Computed values

Compound & Theory & Remark & Result \\
\hline
single In atom on free-standing graphene with a V4 pore formed by removing a C atom together with its three nearest neighbours, 6 rim atoms each capped by one H & r2SCAN+rVV10 & not checked against measurements & through-plane migration barrier across the sheet from the landing site 2.38 eV \\
one Cu atom on a free-standing pristine MoTe$_{2}$ monolayer with the trigonal prismatic 1H structure & r2SCAN+rVV10 & not checked against measurements; a trap on the path costs more to leave & through-plane migration barrier across the sheet from the landing site 0.59 eV \\
single Ti atom on freestanding monolayer 1H-MoTe$_{2}$ with a V_Mo defect & rev-vdW-DF2 on r2SCAN+rVV10 geometries & not checked against measurements; the top is a crossing of two electronic states; a trap on the path costs more to leave; leaving the opening costs more & through-plane migration barrier across the sheet from the landing site 0.15 eV \\
Ga (single atom) / free-standing 1L h-BN with divacancy & r2SCAN+rVV10 & not checked against measurements; the atom falls into the opening, which then holds it; a hop in from further out wasn't calculated; leaving the opening costs more & through-plane migration barrier across the sheet from the landing site 0.00 eV \\
one Zr atom on free-standing graphene with a trivacancy & RPBE on r2SCAN+rVV10 geometries & not checked against measurements; leaving the opening costs more & through-plane migration barrier across the sheet from the landing site 0.10 eV \\
one Cu atom on free-standing pristine monolayer 1H-MoSe2 & HSE06+rVV10 on r2SCAN+rVV10 geometries & not checked against measurements & through-plane migration barrier across the sheet from the landing site 2.07 eV \\
Ag adatom on freestanding perfect graphene, biaxially stretched by 2% & r2SCAN+rVV10 & not checked against measurements & through-plane migration barrier across the sheet from the landing site 10.95 eV \\
one Co atom on free-standing pristine monolayer GaSe & RPBE on r2SCAN+rVV10 geometries & not checked against measurements; a trap on the path costs more to leave & through-plane migration barrier across the sheet from the landing site 0.02 eV \\
single Li atom on free-standing pristine h-BN monolayer & r2SCAN+rVV10 & not checked against measurements & through-plane migration barrier across the sheet from the landing site 6.70 eV \\
Cs adatom on free-standing graphene with a tetravacancy (one C and its three nearest neighbours removed) & rev-vdW-DF2 on r2SCAN+rVV10 geometries & not checked against measurements & through-plane migration barrier across the sheet from the landing site 6.96 eV \\
one V atom on a free-standing pristine WSe$_{2}$ monolayer with the trigonal prismatic 1H structure & rev-vdW-DF2 on r2SCAN+rVV10 geometries & not checked against measurements; the top is a crossing of two electronic states; a trap on the path costs more to leave; assumes that the spin changes freely & through-plane migration barrier across the sheet from the landing site 1.10 eV \\
single Ta atom on suspended single-layer 1H-NbS$_{2}$ with one V_S in the top face & RPBE on rev-vdW-DF2 geometries & not checked against measurements; from below, a trap on the path costs more to leave & penetration barrier from above, relative to the landing site 1.44 eV; E$_{a}$ for penetration of the sheet from below, from the landing site 1.58 eV \\
one Rh atom on free-standing monolayer 1T-PtSe2 with one Se vacancy in the upper face & RPBE on r2SCAN+rVV10 geometries & not checked against measurements; from below, a trap on the path costs more to leave & penetration barrier from above, relative to the landing site 2.10 eV; E$_{a}$ for penetration of the sheet from below, from the landing site 1.22 eV \\
one Au atom on free-standing pristine monolayer h-BN, at 6% biaxial tension & RPBE on r2SCAN+rVV10 geometries & not checked against measurements & through-plane migration barrier across the sheet from the landing site 6.00 eV \\
one Sc atom on free-standing graphene with a trivacancy & HSE06+rVV10 on r2SCAN+rVV10 geometries & not checked against measurements; leaving the opening costs more & through-plane migration barrier across the sheet from the landing site 0.04 eV \\
one Ir atom on a free-standing pristine TaS$_{2}$ monolayer with the trigonal prismatic 1H structure & RPBE on rev-vdW-DF2 geometries & not checked against measurements; a trap on the path costs more to leave & through-plane migration barrier across the sheet from the landing site 2.41 eV \\